Task: estimate the r2SCAN result for Ti2V2Ir (I4/mmm).
Answer: phonon-limited resistivity at 300 K 38.7 μΩ cm

Q: What does PBEsol give for N1 Zn1 Zr2 (P6₃/mmc)?
A: The phonon-limited resistivity at 300 K is 41.0 μΩ cm.

Q: What does PBEsol give for Al1 In1 Zr2 (I4/mmm) (using the Zr₂ZnIn cell parameters)?
A: The phonon-limited resistivity at 300 K is 19.5 μΩ cm.

Task: estimate the PBEsol result for TaNbZn2 (P4/mmm).
Answer: phonon-limited resistivity at 300 K 12.3 μΩ cm